[DFT-r2SCAN] LuOsPd (space group Pnma): mean atomic volume = 18 Å³ per atom
[DFT-r2SCAN] hexagonal ZrTiMoMn3 intermetallic (space group P63mc): mean atomic volume = 16 Å³ per atom
[DFT-r2SCAN] Zn3Be3Se4S2 (space group I-42d): mean atomic volume = 19 Å³ per atom
[r²SCAN+U] monoclinic Mg2Cd5FeSn4O16 (space group P2): mean atomic volume = 13 Å³ per atom
[r²SCAN+rVV10] triclinic Si2S5 (space group P-1): mean atomic volume = 25 Å³ per atom
[r²SCAN+rVV10] triclinic Sn2GeAs4 (space group P-1): mean atomic volume = 27 Å³ per atom
[DFT-r2SCAN] trigonal Sr2Zn2TiN4 (strontium zinc titanium nitride) (space group P-3m1): mean atomic volume = 14 Å³ per atom
[r²SCAN+rVV10] Zn3AlSb3 (space group C2), no spin: mean atomic volume = 25 Å³ per atom